First-principles data

Mg4ReN4 (space group P-43m, No. 215), (001) in-plane biaxial strain of +3%, no out-of-plane cell relaxation / PBEsol / average nearest-neighbor distance: 2.097 angstrom / shortest bond length from Mg to its first coordination sphere: 2.159 angstrom / longest center-to-vertex distance in the Mg coordination polyhedron: 2.481 angstrom
TiTa8AlC6 (space group P-6m2, No. 187), (0001) in-plane biaxial strain of +2.4%, no out-of-plane cell relaxation / PBEsol / average nearest-neighbor distance: 2.305 angstrom / shortest bond length from C to its first coordination sphere: 2.183 angstrom / longest center-to-vertex distance in the C coordination polyhedron: 2.264 angstrom
AsNbO4 (space group Pmn21, No. 31), +2.4% strain along [001], no Poisson relaxation / PBE+D3(BJ) / average nearest-neighbor distance: 1.854 angstrom / shortest bond length from O to its first coordination sphere: 1.758 angstrom / longest center-to-vertex distance in the O coordination polyhedron: 2.055 angstrom
ScInGa2O6 (space group R3, No. 146), +4.5% shear, axes [1-100] and [11-20] / PBEsol / average nearest-neighbor distance: 1.964 angstrom / shortest bond length from In to its first coordination sphere: 2.097 angstrom / longest center-to-vertex distance in the In coordination polyhedron: 2.276 angstrom
Hg2AsBr (space group P3m1, No. 156), constrained to the Hg2AsCl lattice / PBEsol / average nearest-neighbor distance: 2.697 angstrom / mean first-shell distance ⟨R⟩ for the Br site: 2.664 angstrom
YbSi (space group Cmcm, No. 63), +1.6% strain along [100], no Poisson relaxation / r2SCAN / average nearest-neighbor distance: 2.752 angstrom / shortest bond length from Si to its first coordination sphere: 2.428 angstrom / longest center-to-vertex distance in the Si coordination polyhedron: 2.428 angstrom
Sn2SeTe, sheet, on the lattice of Ge2SeTe / rev-vdW-DF2 / average nearest-neighbor distance: 2.880 angstrom / thickness between the outermost atoms: 9.236 angstrom / mean first-shell distance ⟨R⟩ for the Sn site: 2.921 angstrom
ordered GaTe0.25Se0.75 (space group P3m1, No. 156), (0001) in-plane biaxial strain of -3%, no out-of-plane cell relaxation / PBE+D3(BJ) / average nearest-neighbor distance: 2.462 angstrom / shortest bond length from Se to its first coordination sphere: 2.462 angstrom / longest center-to-vertex distance in the Se coordination polyhedron: 2.465 angstrom
Ru3HgC (space group Pm-3m, No. 221), -3% strain along [110], no Poisson relaxation / PBE / average nearest-neighbor distance: 2.185 angstrom / shortest bond length from C to its first coordination sphere: 2.020 angstrom / longest center-to-vertex distance in the C coordination polyhedron: 2.051 angstrom
HgCl2, sheet, on the lattice of CdCl2 / PBEsol / average nearest-neighbor distance: 2.665 angstrom / thickness between the outermost atoms: 3.001 angstrom / mean bond length between the Hg site and its 6 nearest neighbours: 2.665 angstrom
HfSi2O6 (space group C2, No. 5), constrained to the GeSi2O6 lattice / PBE / average nearest-neighbor distance: 1.659 angstrom / mean bond length between the Hf site and its 4 nearest neighbours: 1.937 angstrom
aluminium antimonide (AlSb) (space group P-6m2, No. 187), constrained to the InSb lattice / PBE / average nearest-neighbor distance: 3.395 angstrom / mean bond length between the Al site and its 12 nearest neighbours: 3.396 angstrom
bismuth trisulfide (Bi2S3), 2D sheet, both in-plane lattice constants changed by -1% / r2SCAN / average nearest-neighbor distance: 2.773 angstrom / thickness between the outermost atoms: 6.681 angstrom / shortest bond length from S to its first coordination sphere: 2.721 angstrom / longest center-to-vertex distance in the S coordination polyhedron: 2.979 angstrom
M'-YTaO4 (space group P2/c), +2% uniaxial strain along [001], other dimensions held / PBEsol / average nearest-neighbor distance: 1.987 angstrom / shortest bond length from Y to its first coordination sphere: 2.302 angstrom / longest center-to-vertex distance in the Y coordination polyhedron: 2.508 angstrom
ordered ZnS0.5Te0.5 (space group R3m, No. 160), +2.25% strain along [0001], no Poisson relaxation / PBE / average nearest-neighbor distance: 2.458 angstrom / shortest bond length from Zn to its first coordination sphere: 2.373 angstrom / longest center-to-vertex distance in the Zn coordination polyhedron: 2.698 angstrom
ordered W0.125Mo0.875N (space group P3m1, No. 156), (0001) in-plane biaxial strain of +1%, no out-of-plane cell relaxation / r2SCAN / average nearest-neighbor distance: 2.148 angstrom / shortest bond length from N to its first coordination sphere: 2.121 angstrom / longest center-to-vertex distance in the N coordination polyhedron: 2.240 angstrom